Computed values

ordered Rb0.5Li0.5Cl (Cmcm, #63) / DFT (r2SCAN) (remark: without LO-TO splitting) / highest zone-center phonon 381 cm⁻¹
VW2NbSi8 (P4/mmm) / PET-OMat-S (machine-learned potential) (remark: without LO-TO splitting) / highest zone-center phonon 405 cm⁻¹
CaMgZnAl (F-43m, #216), under 1.5 GPa / WC (remark: without LO-TO splitting) / highest zone-center phonon 276 cm⁻¹
Ni5Al3 (Cmmm, #65) / HSE12s (remark: without LO-TO splitting) / highest zone-center phonon 406 cm⁻¹